Computed values

Cu10SnGe (C2/m, monoclinic), at 6 GPa by HISS => calculated band gap 0.00 eV
Zr2InN (R3m, rhombohedral) by MACE-MPA-0 (machine-learned potential) (remark: without LO-TO splitting) => highest-frequency Γ mode without LO–TO splitting 428 cm^-1
Ga3AlNAs3 (Pmm2) by DFT (PBEsol) => lowest Γ-point phonon frequency excluding acoustic modes (imaginary reported as negative) 60.35 cm^-1
SnSi5C6 (P3m1, trigonal) by ωB97X => calculated minimum direct band gap 8.456 eV
NbVN (P4/nmm) by vdW-DF3-opt2 => V/N 11.6 Å^3/atom
Nb7Cr (Cmmm, orthorhombic) by optB88-vdW => V/N 17.2 Å^3/atom
MgCdPd3Si (R3m, rhombohedral), uniaxial strain ∥ [1-100]: +1.6%, transverse dimensions constant by hybrid DFT (HSE06) => density of states within about 0.2 eV of the Fermi energy 0.155 states/eV per atom, energy relative to the unstrained structure 2.469 meV atom⁻¹, uniaxial stress (+ tensile, − compressive) 3.001 GPa
ZrSe (P4/nmm, tetragonal) by r2SCAN+D3(BJ) => V/N 20.2 Å^3/atom
AlSiP (P3m1, trigonal) by DFT (PBEsol) (remark: without LO-TO splitting) => highest-frequency Γ mode without LO–TO splitting 492 cm^-1
SrCa5S2Se4 (C2/m, monoclinic) by revTPSS (remark: doubtful: it includes the strain energy of another functional's geometry) => mixing energy relative to Sr3SSe2 and Ca3SSe2 in the Immm structure 7.656 meV atom⁻¹
Ca3PbSe4 (Pmmm, orthorhombic) by PET-OMat-S (machine-learned potential) => V/N 27.6 Å^3/atom
α-PbO2 (Pbcn), +2.4% shear strain between [001] and [100] by DFT (r2SCAN) => average nearest-neighbour interatomic distance 2.137 Å, shortest O–neighbor distance in the first coordination shell 2.129 Å, longest center-to-vertex distance in the O coordination polyhedron 2.249 Å
Sc2SeTe (R3m, rhombohedral) by DFT-LDA => V/N 21.6 Å^3/atom
bct elemental silicon (I4/mmm, tetragonal) by GW (G₀W₀@r2SCAN) => calculated minimum direct band gap 1.040 eV [experiment: Si (Fd-3m): smallest direct gap = 3.4 eV (298 K, at Γ)]
CoCuAl4 (R-3m, rhombohedral) by DFT (PBEsol) (remark: without LO-TO splitting) => highest-frequency Γ mode without LO–TO splitting 324 cm^-1
Ta4WRu3 (I4/mmm, tetragonal) by WC (remark: doubtful: it includes the strain energy of another functional's geometry) => formation energy per atom -0.30 eV atom⁻¹